Formula & Space group & Case & Method & Remark & Result \\
\hline
SiH$_{2}$Cl on Si-terminated NbSi$_{2}$(10$\bar{1}$2) with 16.9 Nb atoms per nm² preadsorbed & - & in-plane cell area 1.53 nm² & rev-vdW-DF2 & the surface itself rearranges; the layer rearranges into a lower form than its reference; an adsorbed state may be short-lived; the layer is metastable & d$_{min}$(Si–Nb), adsorbate Si to surface Nb 2.55 Å; d$_{min}$(H–Nb), adsorbate H to surface Nb 2.08 Å; d$_{min}$(Cl–Nb), adsorbate Cl to surface Nb 2.52 Å; max. Si-H bond length (adsorbate) 1.61 Å; internal Si-Cl bond length of the adsorbate 2.32 Å \\
amorphous Ga2O3 & - & reaction Ga-O + NH3 → Ga-NH2 + H-O of one molecule with one Ga-O bond, at one 1.78 Å bond picked for a low transition state, with the attacked Ga bonded to 4 O, and the leaving O to 2 Ga at an angle of 140° to the bond & rev-vdW-DF2 on r²SCAN+rVV10 geometries & barely checked against measurements; a learned potential made the glass; other bonds change too; probably about 0.2 eV too low, to judge by coupled cluster on molecules; the search is unsure in glasses with a metal; the attacked bond doesn't fully break & energy of the activated complex relative to the free gas and the bare glass 0.48 eV; ΔE‡ relative to the molecule's lowest minimum beside the bond 0.42 eV \\
anatase TiO$_{2}$ supercell of 16 formula units with 1 Y and 1 Sb substituting for Ti & - & lowest-energy configuration found, zero stress, space group C2 & r²SCAN+rVV10 & not checked against measurements & mean bond distance around Ti 1.947 Å; ECN of Ti 5.8; mean bond distance around Sb 1.980 Å; ECN of Sb 6; mean bond distance around Y 2.161 Å; ECN of Y 5.8 \\
Si(OH)F$_{2}$-CH$_{2}$SiH$_{3}$ Si-C bond oxidation by aqueous H$_{2}$SO$_{5}$, cluster model of SiC or SiCO & - & stepwise oxidation by 1 molar preassociated etchant with 3 added explicit waters & PBE0-D3(BJ)/SMD//B3LYP-D4 & this method missed its lab check; in ωB97M-V/SMD it lies below a neighboring minimum, so is no barrier from that side & G(TS1) − G(separated reactants) for Si–O bond formation with H transfer at 25 °C 65.1 kJ/mol \\
W (tungsten) & Pm$\bar{3}$n & vacancy-mediated Ag diffusion, substituting for W, as a complex with a vacant W site & r2SCAN & not checked against measurements & migration barrier in all three dimensions 3.20 eV; E$_{saddle}$,max (solute hops) − E$_{min}$ (solute–vacancy pair) 1.89 eV; solute–vacancy binding energy (positive = attractive) 0.44 eV \\
vapor-phase ligand metathesis of Ta(CH3O)5 with AlCl3 giving Ta(CH3O)4Cl and Al(CH3O)Cl2 & - & - & transition-state theory with Eckart tunneling on ωB97M-V//ωB97X-D3(BJ) & not checked against measurements; in ωB97M-V at 300 °C it's limited by collisions, so only an upper bound; overstated, as the saddle lies below the reactants; the pair may be trapped as a complex & log₁₀ of the second-order rate constant (cm³ molecule⁻¹ s⁻¹) in the infinite-pressure limit at 100 °C -9.6; log₁₀ of the second-order rate constant (cm³ molecule⁻¹ s⁻¹) in the infinite-pressure limit at 200 °C -9.6; log₁₀ of the second-order rate constant (cm³ molecule⁻¹ s⁻¹) in the infinite-pressure limit at 300 °C -9.6; log₁₀ of the second-order rate constant (cm³ molecule⁻¹ s⁻¹) in the infinite-pressure limit at 400 °C -9.5 \\
molecular O$_{2}$ at an interstitial site in a-Ga-Zn-O (Ga:Zn atomic ratio 2:1) & - & averaged over void-adjacent sites & DD-PBE0 & a learned potential made the glass; not checked against measurements, and a related check on crystals missed & U_eff 0.14 eV \\
PbTiO$_{3}$(001) thin-film capacitor (polar tetragonal P4mm phase) with VN(001) electrodes at zero bias (short circuit) & - & 16 cation planes thick, ending in TiO2 below and PbO above, rock-salt VN strained to fit the film, abrupt single-domain model, polarized away from the top interface & LDA on r²SCAN+rVV10 geometries & not checked against measurements; the electrode is strained by up to 5.3%; sensitive to the k-mesh; carriers spilled into the film in r2SCAN+rVV10, so barriers and fields reflect a pinned band edge, not the interface & internal electric field along the film normal (positive along the polarization) -0.3 MV/cm \\
the reaction HfH(cyclo[CCHCHCHCH])(Cp)* → Hf(cyclo[CCHCHCHCH])(Cp)* + H* on Hf/N-terminated HfN(100) & - & - & RPBE//rev-vdW-DF2 & - & E$_{a}$ from the adsorbed reactant 1.20 eV \\
bare Ta(110) & - & Cl atom (bonded to 4 Ta of the surface) of reacted MoCl5 (split into Mo (on Ta) and 5 × Cl (on Ta)), coverage 0.81 per nm² & PBEsol ΔSCF on r²SCAN+rVV10 geometries & its lab check passed, but had no case like this; other products may be lower & Cl 2p3/2 core-level binding energy (CLBE, Fermi-level reference, aligned to one measured peak) 199.88 eV \\
free-standing (100) slab of nonpolar orthorhombic (Pbcn) ZrO$_{2}$ with 6 cation layers & - & indices based on a 5.0 × 5.6 × 5.2 Å unit cell, F substituted for 1 O per 29 Å² on each face, 2 F per O removed & r²SCAN+rVV10 & not checked against measurements & parent bulk phase energy with the monoclinic (P21/c) bulk set to zero 142.5 meV per cation \\
WC (tungsten carbide) & P$\bar{6}$m2 & Sn$_{W}$, chemical-potential range limited by precipitation of the pure elements or by vacancies forming spontaneously, without other compounds as competing phases & optB86b-vdW on r²SCAN geometries & not checked against measurements & solution energy of Sn under W-rich conditions, relative to bulk Sn 5.91 eV; solution energy of Sn under C-rich conditions, relative to bulk Sn 5.42 eV \\
reaction CoCp(CO)2* → CoCp(CO)* + CO* on Si-terminated CoSi2(111) precovered with 2.7 N(CH3)2 per nm² & - & in-plane cell area 1.49 nm² & optB88-vdW//rev-vdW-DF2 & the same calculation in rev-vdW-DF2 missed its lab check on clean surfaces' barriers & E$_{a}$ from the adsorbed reactant 0.43 eV; E$_{a}$,app (from the gas-phase reactant) -0.89 eV; ΔΔE_TS (covered − clean, each vs. gas phase) -0.45 eV \\
amorphous In-Ga-Zn oxide (In:Ga:Zn = 4:2:3) & - & O atom (bonded to 2 In, 1 Ga and 1 Zn; 3.55 Å from the defect) at an O vacancy with one H 2.2 Å away (charge -1; as H on metal; the missing O was bonded to 2 In and 2 Ga; the metals nearest to the vacant site are In at 1.5 Å, Zn at 1.7 Å, In at 2.3 Å, Ga at 2.8 Å and Ga at 3.7 Å) & r2SCAN & such values missed their lab check; a learned potential made the glass; metals trap two of the electrons, and in HSE06 such forms are almost never as stable as charge +1 & ¹⁷O C_Q 2.14 MHz; quadrupolar asymmetry 0.67 \\
SiHCH$_{3}$(a) → CH$_{3}$(a) + SiH(a) at the Si-terminated Mo$_{5}$Si$_{3}$(110) surface & - & - & rev-vdW-DF2 & not checked against measurements & reaction energy with each species adsorbed separately 0.24 eV \\
reaction SiH2I2* → SiHI2* + H* on Si-terminated MnP-type RhSi(011) (axes b < a < c) precovered with 4.4 CH2CHCH2 per nm² & - & in-plane cell area 1.58 nm² & harmonic transition-state theory on optB88-vdW//rev-vdW-DF2 & the same calculation in rev-vdW-DF2 missed its lab check on clean surfaces' barriers; the barrier may be too low, as DFT didn't follow the whole path & log10 of the forward rate constant in s⁻¹ at 200 °C -0.7; log10 of the forward rate constant in s⁻¹ at 300 °C 1.7; log10 of the forward rate constant in s⁻¹ at 400 °C 3.3; log10 of the reactive sticking probability at 300 °C, assuming no blocking by the layer -10.0 \\